Simulation summary

ZrNiPd2 (P63/mmc) by r²SCAN => atomic volume 15 Å³/atom
wurtzite cadmium oxide by r²SCAN => heat of formation -1.2 eV/atom; vs experiment: CdO (cubic, Fm-3m): formation enthalpy = -258.4 kJ/mol, or -1.339 eV/atom (298 K)
Li3BiNi2O6 (Fddd, no. 70) by r2SCAN+U => rigidity modulus 69 GPa, elastic modulus (E) 174 GPa
SnGe8S12 (P312, no. 149) by r²SCAN => heat of formation -0.3 eV/atom
GaAl3Te5 (R32, no. 155) by r2SCAN+rVV10 => calculated bandgap 1.4 eV
Co2Ta5O14 (P42/mnm, no. 136) by r²SCAN => bulk modulus K 207 GPa
RaSnAs2 (I4/mcm, no. 140) by HSE => calculated direct band gap 1.33 eV
LiCu5Pt6O12 (P2/m, no. 10), (013)-oriented surface by r²SCAN => H2O adsorption energy ΔE_ads in the molecular state from r2SCAN -1.38 eV
bismuth metasilicate (Bi2SiO5) (Cmc21, no. 36), (310)-oriented surface by the study of adsorption in HSE06 (starting from r2SCAN's structures) => HSE06 adsorption energy of CO -0.14 eV
NiMo2O7 (P21, no. 4) by r2SCAN+U => rigidity modulus 18 GPa, elastic modulus (E) 45 GPa
Ti9N11 (P4/mmm, no. 123) by r²SCAN => heat of formation -1.7 eV/atom
MgNbIrZn (F-43m) by r2SCAN, Reuss's bound at 300 K => r2SCAN Reuss-averaged bulk modulus at 300 K 165.6 GPa